First-principles data

Within PBE, Hf2AlTiC4 in Pmmm (+0.5% uniaxial strain along [100]) is found to have a calculated bandgap of 0.00 eV.
WSeTe in P63mc was studied in HSE06@PBE, where its calculated bandgap equals 1.06 eV.
NbTiN2 in P-6m2, #187 (+3% uniaxial strain along [0001]) was studied in LDA, where its calculated bandgap equals 0.00 eV.
Within HSE06, NaKO in F-43m, #216 is found to have a calculated bandgap of 2.98 eV.